First-principles data

Q: What does HSE06 give for Al-site Hg (HgAl) in cubic TiAuAl (F-43m) (1 in 8) (remark: doubtful: the k-mesh, or the interpolation on it, may be too coarse)?
A: The calculated widest gap near the Fermi level is 0.494 eV, the net spin moment of the cell is 1 μB and the largest spin moment on one atom is 0.342 μB.